DFT results

Formula, Symmetry, Functional, Result
Lu4ZrSn3O14, R-3m, MACE-MPA-0 (machine-learned potential), arithmetic mean of the Voigt and Reuss shear moduli 101.6 GPa; Hill Young's modulus EH 259.4 GPa; C11 335.6 GPa; C12 131.0 GPa; C13 132.2 GPa; C33 287.4 GPa
CaSe, P63/mmc, optB88-vdW, arithmetic mean of the Voigt and Reuss shear moduli 33.06 GPa; Hill Young's modulus EH 81.23 GPa; C11 90.06 GPa; C12 33.17 GPa; C13 21.78 GPa
Ti6ZnGa, Pm-3, PET-OMat-S (machine-learned potential), arithmetic mean of the Voigt and Reuss shear moduli 66.52 GPa; Hill Young's modulus EH 166.7 GPa; C11 240.3 GPa; C12 48.76 GPa; C44 51.94 GPa; Poisson's ratio (Hill) 0.253
CdAg3, Pm-3m, MACE-MPA-0 (machine-learned potential), arithmetic mean of the Voigt and Reuss shear moduli 22.48 GPa; Hill Young's modulus EH 61.18 GPa; C11 86.99 GPa; C12 66.47 GPa; C44 37.72 GPa; Poisson's ratio (Hill) 0.361
SrBaO4, C2/m, MACE-MPA-0 (machine-learned potential), arithmetic mean of the Voigt and Reuss shear moduli 38.94 GPa; Hill Young's modulus EH 100.6 GPa; Poisson's ratio (Hill) 0.292; vL (polycrystal) 5.165 km/s; vt (polycrystal) 2.800 km/s; Debye characteristic temperature from elastic data 368.4 K
CdPb4S3Se2, I4/mmm, DFT-PBEsol, arithmetic mean of the Voigt and Reuss shear moduli 25.35 GPa; Hill Young's modulus EH 65.39 GPa; C11 88.13 GPa; C12 51.25 GPa; C13 15.70 GPa
Co2AgSn4, R-3m, PET-OMat-S (machine-learned potential), arithmetic mean of the Voigt and Reuss shear moduli 32.58 GPa; Hill Young's modulus EH 86.13 GPa; C11 122.4 GPa; C12 62.53 GPa; C13 54.22 GPa; C33 138.2 GPa
CrVHfN3, P3m1, SevenNet-0 (machine-learned potential), arithmetic mean of the Voigt and Reuss shear moduli 34.42 GPa; Hill Young's modulus EH 98.70 GPa; C11 429.2 GPa; C12 323.4 GPa; C13 183.0 GPa; C33 230.9 GPa